Compound	Symmetry	System	Method	Remark	Result
orthorhombic Ca2ScSe3	No. 71	-	HSE	-	E_f -1.99 eV/atom
tetragonal InTaO4 (indium orthotantalate)	No. 109	-	r²SCAN	-	lowest optical phonon frequency at Γ (imaginary shown as negative) 77.14 cm-1; mean κ_lat (T = 300 K) 9.987 W m⁻¹ K⁻¹; κL perpendicular to c at 300 K 9.354 W m⁻¹ K⁻¹; lattice thermal conductivity in the c direction at 300 K 11.25 W m⁻¹ K⁻¹; average lattice thermal conductivity of the isotopically pure crystal at 300 K 9.992 W m⁻¹ K⁻¹
orthorhombic TiNb2	No. 65	-	r2SCAN+SOC	-	V/N 17.7 A^3/atom
Au3AgZn2	P4/mmm	-	r2SCAN+rVV10	-	average DOS within approximately ±0.2 eV of the Fermi level 0.245 states/eV per atom
VSe2	R3m	at 4 GPa	r²SCAN	-	average DOS within approximately ±0.2 eV of the Fermi level 0.252 states/eV per atom; average electron speed at the Fermi level 1.868 10⁵ m/s; degree of spin polarisation around EF -59.36 %; highest spin moment of any atom 1.002 Bohr magnetons
LaCu4In	F-43m	+1% biaxial strain in the (001) plane	r²SCAN	-	lowest optical phonon frequency at Γ (imaginary shown as negative) 98.22 cm-1
1T-platinum(IV) selenide	No. 164	ε = +1.5% along [11-20], all other strain components zero	r2SCAN+D3(BJ)	-	lowest optical phonon frequency at Γ (imaginary shown as negative) 173.0 cm-1
Nb5TaIr2	P-4m2	-	GGA-PBEsol	-	second-order elastic constant C33 467.9 GPa; second-order elastic constant C44 85.42 GPa; νH 0.300; longitudinal acoustic velocity (polycrystalline average) 5.542 km/s; vt (polycrystal) 2.964 km/s; θD from elastic constants 385.5 K
orthorhombic InAlPSb	No. 17	-	LDA	without LO-TO splitting	highest phonon wavenumber at q = 0 (without LO–TO splitting) 375 cm-1
tetragonal YAgOSe	No. 129	-	GGA-PBEsol	-	θD from elastic constants 307.4 K
hexagonal Cd2Cu2SiGe	No. 187	-	HSE	-	E_f 0.23 eV/atom
SnCd2Te3	Pmn21	-	HSE	-	density ρ 5.103 g/cm^3; average nearest-neighbor distance 2.842 angstrom; length of lattice vector a 4.503 angstrom; b lattice parameter 16.32 angstrom; lattice parameter c 6.432 angstrom; avg. NN distance at the Sn site (4 neighbors) 3.292 angstrom
orthorhombic Zr2AuAg	No. 47	-	AM05	-	V/N 18.9 A^3/atom
Pd2PtAl	P4/mmm	-	r2SCAN+SOC	-	V/N 14.5 A^3/atom
Mg2ZnO3	Immm	at 8 GPa	TASK	-	calculated energy band gap 5.02 eV
tetragonal Au2Cu2SnIn	No. 107	-	r²SCAN	-	lowest optical phonon frequency at Γ (imaginary shown as negative) 40.06 cm-1